r²SCAN gives CuV₃ (Cmmm) (lattice fixed to that of V₃Pd) a density of states within about 0.2 eV of the Fermi level of 1.048 states/eV per atom, a mean Fermi velocity of 2.737 10⁵ m/s, a Drude plasma energy (mean over directions) of 4.841 eV and a resistivity times mean free path, ρλ (mean over directions) of 7.665 10⁻¹⁶ Ω m².
r2SCAN+rVV10 predicts that Rh₂V (Cmcm) has a density of states within about 0.2 eV of the Fermi level of 1.042 states/eV per atom.
MGGAC predicts that L12 Ni₃Pt has a density of states within about 0.2 eV of the Fermi level of 1.145 states/eV per atom, a mean Fermi velocity of 2.968 10⁵ m/s, a spin polarisation near the Fermi level of -72.95 % and a largest spin moment on one atom of 0.881 μB.
TASK gives AgAlTe₂ (R-3m) a density of states within about 0.2 eV of the Fermi level of 0.154 states/eV per atom and a mean Fermi velocity of 4.433 10⁵ m/s.
r²SCAN predicts that NbSe (P63/mmc) (on the lattice of NbS) has a density of states within about 0.2 eV of the Fermi level of 0.587 states/eV per atom and a mean Fermi velocity of 5.688 10⁵ m/s.
LDA gives Ni₂Ti₃Zn₃ (P-62m) a density of states within about 0.2 eV of the Fermi level of 0.864 states/eV per atom.
r2SCAN-L predicts that Au₂Mo₃V₃ (R32) (lattice fixed to that of V₃Mo₃Ni₂) has a density of states within about 0.2 eV of the Fermi level of 1.248 states/eV per atom.
r2SCAN-L predicts that Hf₃Mo₂Pd (P4/mmm) (lattice fixed to that of Nb₃Mo₂Pd) has a density of states within about 0.2 eV of the Fermi level of 0.886 states/eV per atom.